Simulation summary

Experimentally, BAs (zincblende, F-43m) at ambient pressure has a band gap of 1.82 eV. When wurtzite boron monoarsenide (space group P63mc, No. 186) (at p = 12 GPa) is calculated with AM05, the calculated band gap Eg is 0.97 eV.
When LiScPtSn (space group F-43m) is calculated with r2SCAN meta-GGA, the lattice thermal conductivity (κxx + κyy + κzz)/3 at 300 K is 6.299 W/m-K and the orientation-averaged phonon thermal conductivity at 300 K for isotopically pure material is 6.399 W/m-K.
We ran r2SCAN meta-GGA on ordered Si0.5Ge0.1Sn0.4 (space group I-4m2, No. 119) (at p = 2 GPa) and found that its min. optical phonon freq. at Γ (imag. as negative) is 58.68 cm-1.
When NTi3 (space group R-3c, No. 167) is calculated with GFN1-xTB (tight binding), the mean atomic volume is 13.7 Å³/atom.
Measurements on BaCO3 (aragonite type, Pnma) at ambient pressure find a refractive index of 1.62 (average over the principal directions). When monoclinic barium carbonate (space group P21/m, No. 11) (at p = 4 GPa) is calculated with r2SCAN meta-GGA, the min. optical phonon freq. at Γ (imag. as negative) is 51.76 cm-1, the mean electronic dielectric constant ε∞ is 2.901 and the static refractive index n(0) averaged over directions is 1.703.
When CaIrTi (space group P4/nmm, No. 129) is calculated with PET-OMat-S (machine-learned potential), the mean atomic volume is 22.4 Å³/atom.
When Al2In3NP4 (space group Imm2, No. 44) is calculated with DFT (PBEsol), the effective mass of electrons is 0.12 m_e.
When AsC2Hf4Si (space group P-6m2, No. 187) (in the Ti4SiC2As lattice) is calculated with DFT (PBEsol), the DOS within ~0.2 eV of EF is 0.315 states/eV per atom.
When Mg2Sc2Cu3 (space group R-3m) is calculated with HSE06 hybrid DFT (remark: doubtful: it includes the strain energy of another functional's geometry), the heat of formation is -0.14 eV/atom.
We ran WC on BaGeMg (space group Pnma, No. 62) (remark: doubtful: it includes the strain energy of another functional's geometry) and found that its heat of formation is -0.62 eV/atom.
When Ba2O6TlV (space group Fm-3m, No. 225) is calculated with PBE0, the mean atomic volume is 13.8 Å³/atom.
We ran HSE06 hybrid DFT on HfLuPd2 (space group Pm, No. 6) and found that its DOS within ~0.4 eV of EF is 0.463 states/eV per atom and its mixing enthalpy with respect to Cmcm LuPd and Cmcm HfPd is 28.74 meV per atom.
When C4Hf3Nb (space group Pm-3m, No. 221) is calculated with PET-OMAD-S (machine-learned potential), the min. optical phonon freq. at Γ (imag. as negative) is 145.5 cm-1.
We ran r2SCAN meta-GGA on ordered W0.75Mo0.25C (space group Pmm2, No. 25) and found that its room-temperature resistivity is 11.6 uOhm cm.
We ran HSE06 hybrid DFT on Mg2CoZn2Ag (space group C2/m) and found that its DOS within ~0.2 eV of EF is 0.341 states/eV per atom.
When MgSc2HfO6 (space group R3) is calculated with MACE-MPA-0 (machine-learned potential), the G_Hill is 78.30 GPa, the E_Hill is 200.8 GPa, the c11 is 280.5 GPa, the c12 is 124.0 GPa, the c13 is 90.09 GPa and the c33 is 227.5 GPa.